Computed values

Crystal, Symmetry, System, Theory, Result
spinel tin nitride, Fd-3m, -, "r2SCAN, averaged at 300 K", ⟨mh*⟩ 2.33 m_e
Ir2Te2IBr, Pmm2, -, r2SCAN+rVV10, heat of formation -0.26 eV per atom
CsGaI3, R-3m, -, r2SCAN+rVV10, heat of formation -1.09 eV per atom
CuNiO2, C2/m, -, r2SCAN+U, mean atomic volume 9.6 Å3/atom
ThPd2Ge2, I4/mmm, -, DFT (PBEsol), phonon-limited temperature coefficient of resistivity α (300 K) 0.35 % per K
Li3H(OH)2, I4/mmm, -, rev-vdW-DF2, ρ_calc 1.45 g/cm³
RbBeB3N4, Pmm2, temperature: 300, r2SCAN meta-GGA, "LTC in the direction of easiest heat flow at 300 K from the phonon Boltzmann equation at the r2SCAN level 29.23 W/mK; κL (avg., isotopically pure, 300 K, r2SCAN-BTE) 22.20 W/mK; four-phonon scattering fraction for heat-carrying modes at 300 K from the Boltzmann transport equation with r2SCAN 13 %; κ-weighted median phonon MFP (r2SCAN, BTE, 300 K) 20.0 nm"
TlGeCl3, R-3, window: 120 400, DFT (PBE), wavenumber of the most intense Raman band in the 120–400 cm⁻¹ region 122 1/cm; absolute Raman efficiency of the dominant line in the 120–400 cm⁻¹ window 728.5 10⁻⁹ per cm and steradian; total Raman scattering efficiency in the 120–400 cm⁻¹ range (excluding LO modes) 1414.4 10⁻⁹ per cm and steradian; contribution of the strongest Raman mode between 120 and 400 cm⁻¹ to the total peak area above 50 cm⁻¹ (without longitudinal optical modes) 43 %; maximum zone-center phonon frequency without the nonanalytic correction 287 1/cm
stibiocolumbite (NbSbO4), -, -, r2SCAN meta-GGA, ion-clamped dielectric constant 5.64; wavenumber of the softest optical phonon 46 1/cm; maximum phonon frequency ω_max at Γ (with NAC) 907 1/cm; highest principal index of refraction 2.39; largest principal Born effective charge of Nb 8.24 e
SrMg3Tl, P4/nmm, -, DFT (PBEsol), mean atomic volume 27.0 Å3/atom
SnF3, R-3, -, G0W0@r2SCAN (with r2SCAN's spin-orbit coupling added), theoretical lowest direct G₀W₀ quasiparticle gap including SOC 6.35 eV; lowest direct bandgap relative to the fundamental bandgap (one-shot GW with spin-orbit interaction) 0.25 eV
Rb2Th2P3F, R-3m, -, r2SCAN meta-GGA, mean atomic volume 28.1 Å3/atom
RbInMo2O8, P-3, -, HSE06 hybrid DFT, theoretical minimum direct band gap 5.71 eV
K3V5O14, P31m, -, r2SCAN+rVV10, heat of formation -2.57 eV per atom
UScC2, R-3m, -, r2SCAN meta-GGA, maximum local magnetic moment 0.82 μ_B; magnetization 0.00 T; magnitude of the spin polarisation P at the Fermi energy 0.0 %; energy of the lowest non-ferromagnetic order relative to the ferromagnetic state -7.6 meV per magnetic atom
Sc2Al3C3N, P6_3/mmc, -, r2SCAN meta-GGA, shear modulus 150.8 GPa; Young's modulus E 355 GPa